orthorhombic Pd-Zn compound Pd5Zn3 (space group No. 65) was studied in MACE-MPA-0 (machine-learned potential), where its wavenumber of the lowest-lying optical phonon at the Brillouin zone centre (negative if imaginary) equals 48.65 cm-1. Within DFT (r2SCAN), orthorhombic calcium bromide (CaBr2) (space group No. 62) is found to have a GH of 7.66 GPa, a Hill-averaged Young's modulus of 19.52 GPa, an isotropic Poisson ratio (VRH) of 0.275, a longitudinal acoustic velocity (polycrystalline average) of 2.748 km/s, an aggregate shear-wave velocity VS of 1.531 km/s and a θD^el of 156.8 K. Within DFT (PBEsol), orthorhombic titanium tantalum carbide (Ti3TaC3) (space group No. 63) ((010)-plane biaxial strain: +0.8%) is found to have a V/N of 11.5 Å^3/atom. tetragonal Ti-Co-Au compound Ti2CoAu (space group No. 123) was studied in r2SCAN+rVV10, where its V/N equals 15.0 Å^3/atom.